Calculated properties

With DFT (r2SCAN), we obtain for Sc8InSe6S6 [C2/m] a shear modulus of 36 GPa and a Young's modulus of 87 GPa.